First-principles data

| Compound | Symmetry | System | Method | Remark | Result | measured |
|---|---|---|---|---|---|---|
| WMoIr3Co3 | P-6m2 | Mn substituting for Co, 1 in 9 | DFT (PBEsol) | - | substitution energy -0.05 eV | - |
| IrV2Ti | Ama2 | - | vdW-DF-C09 | - | density of states within about 0.2 eV of the Fermi level 0.757 states/eV per atom | - |
| SnIn3 | P4/mmm | Pb-on-Sn substitution, substituted fraction x = 1/8 | HSE06 hybrid DFT | doubtful: the cells may differ in a second way, such as a distortion that only some of them made, so their differences needn't come from the stated change | substitution energy -0.06 eV | - |
| Cu2Ba3Si4 | C2/m | neutral Si antisite on the Cu site, relative to the pure elements, supercell of 27 atoms | HSE06 hybrid DFT | doubtful: it includes the strain energy of another functional's geometry | formation energy -0.69 eV | - |
| Ga4Al4SeSTe10 | P1 | - | PET-OMAD-S (machine-learned potential) | - | formation energy -0.38 eV per atom | - |
| Zn4Hg2S5Se | P3m1 | neutral vacancy on the Hg sublattice (site 2 of 2), relative to the pure elements, supercell of 36 atoms | MACE-MPA-0+D3(BJ) (machine-learned potential) | - | formation energy 2.01 eV | - |
| Bi2ZnBa2 | C2/c | S-on-Bi substitution, substituted fraction x = 1/12 | vdW-DF3-opt2 | doubtful: it includes the strain energy of another functional's geometry | substitution energy -1.18 eV | - |
| Ti2CaSrO6(100) surface | I-42m | 10.8 Å thick | DFT (PBEsol) | - | calculated smallest direct gap 2.640 eV | - |
| chalcopyrite CdGeP2 | I-42d | Se substituting for Cd, 1 in 10 | HISS | - | calculated widest gap near the Fermi level 1.990 eV; calculated gap between filled and empty levels 1.990 eV | undoped CdGeP2 (chalcopyrite, I-42d): band gap = 1.8 eV (298 K) |
| In2AsSb(100) surface | P4/nmm | 8.5 Å thick | r2SCAN meta-GGA | doubtful | density of states within about 0.2 eV of the Fermi level 0.334 states/eV per atom | - |
| SnRbCl2I(110) surface | P-1 | 9.2 Å thick | r2SCAN meta-GGA | - | surface energy 0.09 J/m² | - |
| YAG (YAG) | - | Hf-on-Y substitution, substituted fraction x = 1/12 | TM | doubtful: it includes the strain energy of another functional's geometry | substitution energy 2.43 eV | - |